Sr2Zn7Al (P-4m2, #115) by r²SCAN -> bulk modulus K 57 GPa